formula  system  method  remark  energy of adsorption, negative when adsorption is favorable [eV]
Si2Cl6 on the (101) surface of α-cristobalite SiO2 carrying 4.9 Si–CH3 groups per nm²  0.61 intact molecules per nm²  ωB97M-V//r2SCAN+rVV10  not checked against measurements  -0.45